DFT results

monolayer Sb2Te2Se stacked on monolayer SnS
functional: r2SCAN+rVV10 with HSE06 band edges
remark: this method failed a lab check: barrier for holes
valence band offset ΔEv (positive if lower in the top layer): 0.0201 eV

HfSe2 on PtS2
functional: r2SCAN+rVV10 with HSE06 band edges
remark: this method failed a lab check: barrier for holes
valence band offset ΔEv (positive if lower in the top layer): -1.00 eV

monolayer CdCl2 stacked on monolayer PtTe2
functional: r2SCAN+rVV10 with HSE06 band edges
remark: this method failed a lab check: barrier for holes
valence band offset ΔEv (positive if lower in the top layer): 4.36 eV

HfNI on MoSSe
functional: r2SCAN+rVV10 with HSE06 band edges
remark: this method failed a lab check: barrier for holes
valence band offset ΔEv (positive if lower in the top layer): -0.345 eV

GaSe on ZnPS3
functional: r2SCAN+rVV10 with HSE06 band edges
remark: this method failed a lab check: barrier for holes
valence band offset ΔEv (positive if lower in the top layer): -0.443 eV

monolayer CdBr2 stacked on monolayer arsenene
functional: r2SCAN+rVV10 with HSE06 band edges
remark: this method failed a lab check: barrier for holes
valence band offset ΔEv (positive if lower in the top layer): 2.23 eV

Sb2Te3 on SnS2
functional: r2SCAN+rVV10 with HSE06 band edges
remark: unreliable, as it has next to no gap; this method failed a lab check: barrier for holes
valence band offset ΔEv (positive if lower in the top layer): -2.02 eV

monolayer MoSeS stacked on monolayer WSSe
functional: r2SCAN+rVV10 with HSE06 band edges
remark: this method failed a lab check: barrier for holes
valence band offset ΔEv (positive if lower in the top layer): 1.04 eV

BiOCl on WS2
functional: r2SCAN+rVV10 with HSE06 band edges
remark: this method failed a lab check: barrier for holes
valence band offset ΔEv (positive if lower in the top layer): 2.32 eV

monolayer WTeSe stacked on monolayer HfSeS
functional: r2SCAN+rVV10 with HSE06 band edges
remark: this method failed a lab check: barrier for holes
valence band offset ΔEv (positive if lower in the top layer): -0.711 eV

monolayer MgCl2 stacked on monolayer In2Se3-oct
functional: r2SCAN+rVV10 with HSE06 band edges
remark: this method failed a lab check: barrier for holes
valence band offset ΔEv (positive if lower in the top layer): 2.27 eV

monolayer GaSe stacked on monolayer BiBrTe
functional: r2SCAN+rVV10 with HSE06 band edges
remark: this method failed a lab check: barrier for holes
valence band offset ΔEv (positive if lower in the top layer): 0.432 eV

monolayer SnO stacked on monolayer PdS2
functional: r2SCAN+rVV10 with HSE06 band edges
remark: this method failed a lab check: barrier for holes
valence band offset ΔEv (positive if lower in the top layer): -0.0142 eV

monolayer ZrSeS stacked on monolayer antimonene
functional: r2SCAN+rVV10 with HSE06 band edges
remark: unreliable, as it has next to no gap; this method failed a lab check: barrier for holes
valence band offset ΔEv (positive if lower in the top layer): 1.18 eV

WSe2 on ZrNCl
functional: r2SCAN+rVV10 with HSE06 band edges
remark: this method failed a lab check: barrier for holes
valence band offset ΔEv (positive if lower in the top layer): -2.18 eV

AlOCl on SnS
functional: r2SCAN+rVV10 with HSE06 band edges
remark: this method failed a lab check: barrier for holes
valence band offset ΔEv (positive if lower in the top layer): 3.87 eV

monolayer WSe2 stacked on monolayer PbI2
functional: r2SCAN+rVV10 with HSE06 band edges
remark: this method failed a lab check: barrier for holes
valence band offset ΔEv (positive if lower in the top layer): -1.56 eV

monolayer SiH stacked on monolayer MgAl2S4
functional: r2SCAN+rVV10 with HSE06 band edges
remark: this method failed a lab check: barrier for holes
valence band offset ΔEv (positive if lower in the top layer): -0.379 eV

monolayer antimonene stacked on monolayer WSTe
functional: r2SCAN+rVV10 with HSE06 band edges
remark: this method failed a lab check: barrier for holes
valence band offset ΔEv (positive if lower in the top layer): 0.177 eV

monolayer YOBr stacked on monolayer BiITe
functional: r2SCAN+rVV10 with HSE06 band edges
remark: this method failed a lab check: barrier for holes
valence band offset ΔEv (positive if lower in the top layer): 2.27 eV

monolayer Mo0.75W0.25S2 stacked on monolayer WSeS
functional: r2SCAN+rVV10 with HSE06 band edges
remark: this method failed a lab check: barrier for holes
valence band offset ΔEv (positive if lower in the top layer): 0.234 eV

MoSe2 on PtSe2
functional: r2SCAN+rVV10 with HSE06 band edges
remark: this method failed a lab check: barrier for holes
valence band offset ΔEv (positive if lower in the top layer): -0.194 eV

monolayer CdCl2 stacked on monolayer SbI3
functional: r2SCAN+rVV10 with HSE06 band edges
remark: this method failed a lab check: barrier for holes
valence band offset ΔEv (positive if lower in the top layer): 2.49 eV

monolayer InSe stacked on monolayer PtS2
functional: r2SCAN+rVV10 with HSE06 band edges
remark: this method failed a lab check: barrier for holes
valence band offset ΔEv (positive if lower in the top layer): -0.409 eV

monolayer PbFI stacked on monolayer In2Se3-tet
functional: r2SCAN+rVV10 with HSE06 band edges
remark: this method failed a lab check: barrier for holes
valence band offset ΔEv (positive if lower in the top layer): 1.45 eV

MoS2 on PtSTe
functional: r2SCAN+rVV10 with HSE06 band edges
remark: this method failed a lab check: barrier for holes
valence band offset ΔEv (positive if lower in the top layer): 1.14 eV

YOI on BiOI
functional: r2SCAN+rVV10 with HSE06 band edges
remark: this method failed a lab check: barrier for holes
valence band offset ΔEv (positive if lower in the top layer): 0.0575 eV

monolayer antimonene stacked on monolayer PtTeSe
functional: r2SCAN+rVV10 with HSE06 band edges
remark: this method failed a lab check: barrier for holes
valence band offset ΔEv (positive if lower in the top layer): -0.448 eV

monolayer CH stacked on monolayer In2Se3-down
functional: r2SCAN+rVV10 with HSE06 band edges
remark: this method failed a lab check: barrier for holes
valence band offset ΔEv (positive if lower in the top layer): -0.110 eV

monolayer WSeTe stacked on monolayer PdSe2
functional: r2SCAN+rVV10 with HSE06 band edges
remark: this method failed a lab check: barrier for holes
valence band offset ΔEv (positive if lower in the top layer): -1.18 eV

PtTeS on HfSSe
functional: r2SCAN+rVV10 with HSE06 band edges
remark: this method failed a lab check: barrier for holes
valence band offset ΔEv (positive if lower in the top layer): 0.245 eV

monolayer HfSe3 stacked on monolayer PbBi2Te4
functional: r2SCAN+rVV10 with HSE06 band edges
remark: this method failed a lab check: barrier for holes
valence band offset ΔEv (positive if lower in the top layer): 0.115 eV